EAM (force field) predicts that the NiFe (11-20) surface (space group R-3m) (3.8 Å thick layer) has a surface energy per unit area of 1.9 J m-2.

PBE+D3(BJ) gives a sheet of InGaSe2 (space group P-3m1) (1 layer) an energy of cleavage of 0.3 J m-2.

GGA-PBE gives a substitutional mercury impurity at the aluminum site (Hg_{Al}) (site 2 of 3) in InAl3O6 (space group R3) (1-in-12 replacement) a net spin magnetization integrated over the cell of 1 Bohr magnetons and a max. atomic spin moment ms of 0.138 Bohr magnetons.

GGA-PBE predicts that the EuSrO2 (110) surface (space group P4/mmm) (10.3 Å thick layer) has a surface energy per unit area of 0.5 J m-2.

LDA gives a substitutional selenium impurity at the iodine site (Se_{I}) in AgO4I (space group I-42m) (1-in-4 replacement) (remark: doubtful: it includes the strain energy of another functional's geometry) a substitution energy of -2.1 eV.

In experiments on CdS (phase not stated), the ionisation energy is 7.26 eV (photothreshold). GGA-PBE predicts that the (10-10) surface of CdS (space group P63mc) (3.6 Å film) has an ionization potential (IP) of 5.8 eV.

PBEsol+U predicts that the ScCu2InO4 (010) surface (space group C2/m) (6.5 Å thick layer) (remark: doubtful: it includes the strain energy of another functional's geometry) has a surface energy per unit area of 1.1 J m-2.

PBE+D3(BJ) predicts that a neutral aluminum-on-antimony antisite (Al_{Sb}) in InAlAsSb (space group R3m) (supercell size: 28 atoms, reference: pure elements) (remark: doubtful: it includes the strain energy of another functional's geometry) has a defect formation enthalpy ΔHf of 2.6 eV.

GGA-PBE gives the (100) surface of CeRuPO (space group P4/nmm) (8.0 Å film) a mean nearest-neighbour (NN) spacing of 2.275 Å, a height difference between the highest and lowest nuclei in the film of 6.035 Å and a closest atom–atom distance of 2.220 Å.

Measurements on GeO2 (P42/mnm) find a band gap of 4.68 eV (rutile). HSE gives rutile GeO2 a calculated Eg of 3.4 eV.

GGA-PBE predicts that the VNbC2 (10-10) surface (space group R-3m) (4.4 Å thick layer) has a work function of 4.4 eV.

Experimentally, the (110) surface of AlSb (F-43m) has an electron affinity of 3.65 eV (single crystal, (110) face, photoelectric threshold minus gap). GGA-PBEsol predicts that the AlSb (110) surface (space group F-43m) (4.4 Å thick layer) has a conduction band minimum below the vacuum level of 3.8 eV.

GGA-PBEsol gives a neutral Al vacancy (4-fold site) in θ-Al2O3 (space group C2/m) (30-atom cell) a net spin magnetization integrated over the cell of 3 Bohr magnetons and a max. atomic spin moment ms of 0.613 Bohr magnetons.

GGA-PBE gives SnGe5N8 (space group Pm) (remark: doubtful) a hole effective mass (harmonic mean over directions) of 5.001 m_e.

AM05 gives a (001)-oriented slab of TiSi (around 10 angstroms thick, outermost silicon swapped out for aluminum) a density of states N(E) averaged over approximately EF ± 0.2 eV of 0.825 states/eV per atom, a spin polarization around the Fermi energy of -5.88 % and a max. atomic spin moment ms of 0.721 Bohr magnetons.

r²SCAN gives Ir4Ni2Pd2Ge3Si5 (space group Pm) a density of states N(E) averaged over approximately EF ± 0.4 eV of 0.284 states/eV per atom and a mixing enthalpy with respect to Pm Ir4Ni4Ge3Si5 and Pm Ir4Pd4Ge3Si5 of 10.36 meV per atom.

PET-OMAD-S (machine-learned potential) predicts that the rocksalt InTe (001) surface (12.3 Å thick layer) has a surface energy per unit area of 0.2 J m-2.

In the lab, bulk WS2 (3R, R3m) shows a smallest direct gap of 2.06 eV (77 K, A exciton transition energy, exciton binding not added). HSE06@PBE predicts that a two-dimensional crystal of 3R-WS2 (space group R3m) (1 monolayer) has a calculated smallest valence-to-conduction band gap at the same k-point of 2.465 eV.

GGA-PBE gives Cs2HF (space group R-3m) a heat of formation of -1.4 eV/atom.

GGA-PBE gives a two-dimensional crystal of Sn4SeS7 (remark: doubtful) an ionization potential (IP) of 6.5 eV.

GGA-PBEsol gives a substitutional germanium impurity at the phosphorus site (Ge_{P}) (site 1 of 2) in CaFeP2O7 (space group P-1) (1-in-8 replacement) a substitution energy of 2.3 eV.

GGA-PBEsol gives the InAlSb2 (11-20) surface (space group R3m) (6.7 Å thick layer) a conduction band minimum below the vacuum level of 4.6 eV.

r²SCAN gives a substitutional hafnium impurity at the titanium site (Hf_{Ti}) in Ti2CS (space group P6_3/mmc) (1-in-16 replacement) a density of states N(E) averaged over approximately EF ± 0.4 eV of 0.303 states/eV per atom.

MACE-MPA-0 (machine-learned potential) predicts that the LaPtIn (10-10) surface (space group P-62m) (19.8 Å thick layer) has a surface energy per unit area of 1.0 J m-2.